HSE06-D3//r2SCAN+rVV10 gives AlCl3 on fluorinated r-TiO2(110) with terminal and bridging F densities of 5.2 and 5.2 nm⁻² (molecular adsorbate, areal density 0.87 nm⁻²) (remark: not checked against measurements; the gap nearly closes, so it's sensitive to the cell and method; depends on the slab's thickness; the surface is metastable, as it has a lower form) a ΔE_ads relative to ½ Al2Cl6(g) of -0.53 eV. scalar-relativistic r2SCAN gives a free pair of neutral krypton and gold atoms (lowest state found, V(r)/(Z_1Z_2e²/4πε_0r)) (remark: not checked against measurements) a screening function at an interatomic distance of 1.4 Å of 0.00141, a screening function at an interatomic distance of 1.5 Å of 0.000987, a screening function at an interatomic distance of 1.6 Å of 0.000685, a screening function at an interatomic distance of 1.8 Å of 0.000321, a screening function at an interatomic distance of 2 Å of 0.000144 and a screening function at an interatomic distance of 2.2 Å of 6.13e-05. HSE predicts that Ag on Si's site in β-Si3N4 in P63/m (net spin 3 μB at charge 0 and 2 μB at charge -1) has an acceptor level (0/-) above E_v of 0.94 eV and an acceptor level (0/-) below E_c of 4.83 eV. LAK ΔSCF on r2SCAN geometries predicts that an O atom (neighbours Ga at 1.82 Å (which has 4 O), Ga at 1.83 Å (4 O), Zn at 2.00 Å (4 O)) in a-InGaZnO4 (cooling rate 3 K/ps) (defect-free, melt-quenched sample 7) (remark: not checked against measurements; a learned potential made the glass) has an O 1s XPS binding energy shift vs. the mean over O atoms in the defect-free film of 0.53 eV. r²SCAN gives an O atom (bonded to 2 In and 1 Ga at 1.89 to 2.23 Å) in amorphous In-Ga-Zn oxide (In:Ga:Zn = 2:1:3) (defect-free, quenched sample 2) (remark: such values missed their lab check; a learned potential made the glass) a ¹⁷O quadrupolar coupling constant C_Q of 4.96 MHz and an electric-field-gradient (EFG) asymmetry η of 0.67. GGA-PBEsol predicts that a single Cu adatom on monolayer WSe2 (remark: the same calculation in r2SCAN+rVV10 missed its lab check on barriers) has a minimum activation energy for surface diffusion by hopping of 0.265 eV. rev-vdW-DF2 predicts that Mo(C6H6)2 adsorbed on Mo(110) has a ZPE change on adsorption of -0.14 eV, a q_ads (Bader) of -0.61 e, an adsorption-induced work function change at a coverage of one adsorbate per 1.75 nm² of -0.90 eV and a maximum harmonic vibrational wavenumber of the adsorbate of 3099 cm⁻¹. r2SCAN+rVV10 predicts that the etch step H2O2(g) → H2O (near the surface, with no covalent bond to it) + O (on a further Si and a further Si), with the surface's Si-Si parted (the first reaction of H2O2 near the Si-Ge back bond of (*Ge)2(*SiH)SiH; Ge in place of two of the site's Si neighbours) on Si(100)-(2×1), with one H on each dimer atom (1.18 nm² cell) has an O···O separation in the transition state, a bond that is broken of 1.74 Å and a lower bound for the TS imaginary mode (magnitude) of 410 cm⁻¹. r2SCAN+rVV10 on rescaled rev-vdW-DF2 geometries predicts that Br in place of one Si atom 4.9 Å below the Ni/Si-terminated NiSi(111) surface (axes b < a < c) (remark: the same calculation in rev-vdW-DF2 missed its lab check on pure metals) has a reaction energy for substituting Br for Si, consuming HBr(g) and yielding ½ H2(g) and Si(s) of 3.42 eV. r²SCAN predicts that an O atom (bonded to 4 In; 2.52 Å from the defect) at interstitial H (charge -1; as H on metal; nearest metals In at 2.0 Å, In at 2.0 Å, In at 2.7 Å, In at 3.1 Å and In at 3.2 Å) in amorphous indium zinc oxide with an atomic In:Zn ratio of 5:1 (remark: not checked against measurements; a learned potential made the glass; usually not the lowest form at this charge; includes a lasting rearrangement of the glass; without the cell's charged background, about 0.2 eV higher per unit of positive charge; with the core hole its sign may differ) has a ΔE_B(O 1s, initial state) with respect to the pristine-film O average of 0.21 eV and an initial-state O 1s core-level binding energy shift relative to the same atom in the defect-free structure of -0.23 eV. ωB97M-V//r2SCAN+rVV10 predicts that 1,2,4-triazole adsorbed on amorphous SiO2 with 4.1 OH/nm² (slab cell with a surface area of 1.45 nm²) (remark: not checked against measurements; one patch of a glass that a learned potential made; the slab has a lower form) has an adsorption energy for molecular (undissociated) adsorption, negative if favourable of -1.26 eV. r2SCAN+rVV10 predicts that ZnO (wurtzite, [V_O] = 2.08% of O sites, uncompensated) (Zn48O47 supercell, zero stress) has a volume per cation site of 23.19 Å^3, a c/a of 1.611 and an average internal structural parameter u of 0.3794. HSE predicts that Mg on Al's site in AlSb in F-43m (remark: not checked against measurements) has a highest stable charge q of 0.00 e and a q_min (lowest stable charge state) of -1 e. CCSD(T)//ωB97X-D3(BJ) gives the gas-phase dissociative ionization e⁻ + SeH(SiMe3) → SeH⁺ + SiMe3 + 2 e⁻ (remark: not checked against measurements) a thermodynamic threshold energy at 0 K of 13.26 eV. PBEsol + Boltzmann transport predicts that CsCl-structured IrAl(110) dosed with 7.9 H atoms per nm² at random positions and annealed (average of 2 samples, 101 Å² surface supercell) (remark: the same calculation in r2SCAN missed its lab check on pure metals; a wider cell would probably scatter more) has a surface diffuseness 1 − p (0 = fully specular) of 0.417, a Δρ·d per surface, thick-film limit, averaged over current directions of 17.02 μΩ cm nm, a resistivity size-effect coefficient per surface, Δρ × t, thick-film limit, transport along [001] of 11.87 μΩ cm nm and a resistivity size-effect coefficient per surface, Δρ × t, thick-film limit, transport along [1-10] of 22.00 μΩ cm nm. r2SCAN on r2SCAN+rVV10 geometries gives reacted MeOH (split into CH3O (on La) and H (on La and O)) on bare hexagonal La2O3(0001) (coverage 0.83 per nm²) (remark: other products may be lower) a ΔVL on adsorption with respect to the adsorbate-free substrate of -0.10 eV.